At the r²SCAN+D3(BJ)-ATM level, ZnVO3 (Cmcm, #63) (remark: doubtful) shows a mean electron mass of 1.88 m_e. At the DFT-r2SCAN level, In3Al2As5 (Imm2, #44) shows a hole mass (harmonic mean over directions) of 0.154 m_e. At the HSE12s level, Cu2In (C2/c, #15) (+2.4% biaxial strain parallel to (010)) shows a density of states within about 0.2 eV of the Fermi level of 0.247 states/eV per atom, an energy relative to the unstrained cell of 6.898 meV/atom and a mean in-plane stress, positive in tension of 3.031 GPa. At the MACE-MPA-0 (machine-learned potential) level, Sn4Ge3Si3 (Imm2) shows an energy of formation of 0.10 eV/atom.